First-principles data

IrCa3C4 (C2/m) was studied in r2SCAN, where its volume-normalised absorption cross-section of a small spherical particle in water over 400–700 nm equals 12 μm²/μm³ and its volume-normalised absorption cross-section of a small spherical particle in water over 700–1350 nm equals 8.7 μm²/μm³.
Pd5ZnAl6 (P2/m) was studied in r2SCAN, where its volume-normalised absorption cross-section of a small spherical particle in water over 400–700 nm equals 21 μm²/μm³ and its volume-normalised absorption cross-section of a small spherical particle in water over 700–1350 nm equals 6.1 μm²/μm³.
Within r2SCAN, AlMg2Y (F-43m) is found to have a volume-normalised absorption cross-section of a small spherical particle in water over 400–700 nm of 12 μm²/μm³ and a volume-normalised absorption cross-section of a small spherical particle in water over 700–1350 nm of 6.2 μm²/μm³.
CuGeSe3 (C2/m) was studied in r2SCAN+rVV10, where its volume-normalised absorption cross-section of a small spherical particle in water over 400–700 nm equals 14 μm²/μm³ and its volume-normalised absorption cross-section of a small spherical particle in water over 700–1350 nm equals 5.3 μm²/μm³.
Cs3GaTe4 (Imm2) was studied in r2SCAN+rVV10, where its volume-normalised absorption cross-section of a small spherical particle in water over 400–700 nm equals 9.4 μm²/μm³ and its volume-normalised absorption cross-section of a small spherical particle in water over 700–1350 nm equals 9.4 μm²/μm³.
GaIrY2 (P2_1/m) was studied in r2SCAN, where its volume-normalised absorption cross-section of a small spherical particle in water over 400–700 nm equals 21 μm²/μm³ and its volume-normalised absorption cross-section of a small spherical particle in water over 700–1350 nm equals 6.5 μm²/μm³.
Ca3Ga4 (Immm) was studied in r2SCAN, where its volume-normalised absorption cross-section of a small spherical particle in water over 400–700 nm equals 21 μm²/μm³ and its volume-normalised absorption cross-section of a small spherical particle in water over 700–1350 nm equals 7.7 μm²/μm³.
Within r2SCAN, GaNi2Ge2 (Pmmn) is found to have a volume-normalised absorption cross-section of a small spherical particle in water over 400–700 nm of 16 μm²/μm³ and a volume-normalised absorption cross-section of a small spherical particle in water over 700–1350 nm of 4.3 μm²/μm³.
Within r2SCAN, Pt4Y3Ge4 (Immm) is found to have a volume-normalised absorption cross-section of a small spherical particle in water over 400–700 nm of 11 μm²/μm³ and a volume-normalised absorption cross-section of a small spherical particle in water over 700–1350 nm of 4.3 μm²/μm³.
Within r2SCAN, fluorite-type Ga2Au is found to have a volume-normalised absorption cross-section of a small spherical particle in water over 400–700 nm of 9.3 μm²/μm³ and a volume-normalised absorption cross-section of a small spherical particle in water over 700–1350 nm of 4.1 μm²/μm³.
Sn2InPd (P2_1/m) was studied in r2SCAN, where its volume-normalised absorption cross-section of a small spherical particle in water over 400–700 nm equals 10 μm²/μm³ and its volume-normalised absorption cross-section of a small spherical particle in water over 700–1350 nm equals 3.1 μm²/μm³.
Within r2SCAN+rVV10, PbSnSe2 (P4/mmm) is found to have a volume-normalised absorption cross-section of a small spherical particle in water over 400–700 nm of 6.6 μm²/μm³ and a volume-normalised absorption cross-section of a small spherical particle in water over 700–1350 nm of 1.9 μm²/μm³.
Ga2Zn3La3 (Cmcm) was studied in r2SCAN, where its volume-normalised absorption cross-section of a small spherical particle in water over 400–700 nm equals 15 μm²/μm³ and its volume-normalised absorption cross-section of a small spherical particle in water over 700–1350 nm equals 4.7 μm²/μm³.
Ir8W (I4/mmm) was studied in r2SCAN, where its volume-normalised absorption cross-section of a small spherical particle in water over 400–700 nm equals 6.8 μm²/μm³ and its volume-normalised absorption cross-section of a small spherical particle in water over 700–1350 nm equals 2.6 μm²/μm³.
Sc4RhCu2Zn (R-3m) was studied in r2SCAN, where its volume-normalised absorption cross-section of a small spherical particle in water over 400–700 nm equals 23 μm²/μm³ and its volume-normalised absorption cross-section of a small spherical particle in water over 700–1350 nm equals 8.7 μm²/μm³.
CdEu3O (Pm-3m) was studied in r2SCAN+rVV10, where its volume-normalised absorption cross-section of a small spherical particle in water over 400–700 nm equals 29 μm²/μm³ and its volume-normalised absorption cross-section of a small spherical particle in water over 700–1350 nm equals 12 μm²/μm³.
NiCoYSi2 (I-4m2) was studied in r2SCAN, where its volume-normalised absorption cross-section of a small spherical particle in water over 400–700 nm equals 19 μm²/μm³ and its volume-normalised absorption cross-section of a small spherical particle in water over 700–1350 nm equals 7.6 μm²/μm³.
Ga2AgPd7 (I4/mmm) was studied in r2SCAN, where its volume-normalised absorption cross-section of a small spherical particle in water over 400–700 nm equals 19 μm²/μm³ and its volume-normalised absorption cross-section of a small spherical particle in water over 700–1350 nm equals 5.4 μm²/μm³.
Within r2SCAN, Ga3Co (Cmcm) is found to have a volume-normalised absorption cross-section of a small spherical particle in water over 400–700 nm of 6.7 μm²/μm³ and a volume-normalised absorption cross-section of a small spherical particle in water over 700–1350 nm of 2.7 μm²/μm³.
Hf2MgC (R-3m) was studied in r2SCAN, where its volume-normalised absorption cross-section of a small spherical particle in water over 400–700 nm equals 20 μm²/μm³ and its volume-normalised absorption cross-section of a small spherical particle in water over 700–1350 nm equals 5.2 μm²/μm³.
Within r2SCAN, Hf2TiNi4Ge4 (Immm) is found to have a volume-normalised absorption cross-section of a small spherical particle in water over 400–700 nm of 14 μm²/μm³ and a volume-normalised absorption cross-section of a small spherical particle in water over 700–1350 nm of 4.7 μm²/μm³.
Within r2SCAN, In7Rh4La3 (C2/m) is found to have a volume-normalised absorption cross-section of a small spherical particle in water over 400–700 nm of 19 μm²/μm³ and a volume-normalised absorption cross-section of a small spherical particle in water over 700–1350 nm of 5.1 μm²/μm³.
SnInPtCa (C2/m) was studied in r2SCAN, where its volume-normalised absorption cross-section of a small spherical particle in water over 400–700 nm equals 16 μm²/μm³ and its volume-normalised absorption cross-section of a small spherical particle in water over 700–1350 nm equals 6.7 μm²/μm³.
Within r2SCAN, SnCuPdIr (F-43m) is found to have a volume-normalised absorption cross-section of a small spherical particle in water over 400–700 nm of 23 μm²/μm³ and a volume-normalised absorption cross-section of a small spherical particle in water over 700–1350 nm of 6.4 μm²/μm³.